Calculated properties

Calculations on Ru substitution for Co at the Σ11 (113)[1-10] symmetric tilt GB in fluorite CoSi₂ (most stable site, one solute atom per 0.94 nm²) with r²SCAN yield a shortest Ru-Si distance from the solute of 2.44 Å, a shortest Ru-Co distance from the solute of 2.78 Å and a Voronoi volume of the Ru solute of 13.1 Å³.